MoCu5 in R32, No. 155 was studied in DFT-r2SCAN, where its net spin moment equals 0.24 μB/atom.
Within DFT-PBEsol, CoPd3PtNi4 in Fmm2 is found to have a net spin moment of 0.69 μB/atom.